CCSD(T)//ωB97X-D3(BJ) predicts that the H⁻ + GeHF₂⁺ ion-pair channel of gas-phase GeH₂F₂ under electron impact (remark: not checked against measurements) has an Eth (thermochemical, 0 K) of 11.82 eV.
ωB97M-V//ωB97X-D3(BJ) predicts that WF₄⁺ formation from gas-phase WHF₄ (e⁻ + WHF₄ → WF₄⁺ + H + 2e⁻) (remark: not checked against measurements) has an Eth (thermochemical, 0 K) of 11.34 eV.
r2SCAN-D4//ωB97X-D3(BJ) gives the gas-phase dipolar dissociation e⁻ + InBr → In⁺ + Br⁻ + e⁻ (remark: not checked against measurements) an Eth (thermochemical, 0 K) of 6.52 eV.
B2GP-PLYP-D3(BJ)//ωB97X-D3(BJ) gives the gas-phase dissociative ionization e⁻ + TiCp → Ti⁺ + Cp + 2 e⁻ (remark: not checked against measurements; a ground state's spin is unsure) an Eth (thermochemical, 0 K) of 10.31 eV.